crystal	system	theory	remark	result
one H2 molecule on free-standing pristine monolayer 1H-MoS2	at the transition state for passing through	r2SCAN+rVV10	the gas bonds to the opening on its way, and may stay there; the molecule splits and forms again on the way	distance between the center of mass and the sheet midplane 0.01 Å; acute inclination of the molecular axis to the sheet normal 42 °; Bader charge of the molecule -0.09 e; shortest interatomic distance between the molecule's hydrogen and the sheet's molybdenum 1.84 Å; molecular H-H bond length 1.015 Å; average in-plane displacement of the opening's nearest atoms away from the guest 0.18 Å
polar Pca2₁ ZrO2 containing Tm on 6.25% of cation sites together with compensating O-site vacancies on 1.56% of O sites	stress-free, single Zr30Tm2O63 special quasirandom structure, lowest-barrier path found without constraints for polarization reversal in 32 formula units	PBEsol	not checked against measurements	energy barrier for polarization reversal 26.5 meV per formula unit